First-principles data

tetragonal (P42/nmc) HfO2 with Cd on 3.12% of the cation sites and compensating vacancies on 1.56% of the O sites, stress-free, one quasi-random Hf31CdO63 cell
functional: PBEsol
remark: not checked against measurements; the tetragonal cell is distorted, and is tetragonal only on average; the cell is held, and may deform if free; the atoms moved further after the cell was relaxed, which leaves some stress
mean optical permittivity: 5.14

AlN(10-10) surface with each top-layer Al capped by one NH2 and each top-layer N by one H, band of the C-H stretch of CH3 bonded to N (the 3rd highest in wavenumber of 3 such; one mode per cell) at the reacting site after the step N-H* + Hf(NMe2)4 → N-Hf(NMe2)3* + HNMe2, 0.9 nm² surface cell
functional: PBEsol
remark: not checked against measurements; the product may have lower forms
infrared intensity (per cell, field normal to the surface): 23 km/mol

sapphire (aluminum oxide), aluminum-site cadmium, ground-state configuration in each charge state
functional: HSEsol
remark: not checked against measurements
transition level above valence band (0/-1): 1.35 eV
pressure coefficient of the transition level's height above the valence band (0/-1): 8 meV/GPa
pressure coefficient of the transition level's depth below the conduction band (0/-1): 41 meV/GPa

sixfold-coordinated site on ScF3(100), reaction Sc(CH3)* + F* + CH4(g) → Sc(CH3)2* + HF(g) at a top Sc atom (originally bonded to 6 F), 1.62 nm² supercell
functional: r2SCAN+rVV10
remark: not checked against measurements
reaction energy of the ligand's uptake: 2.94 eV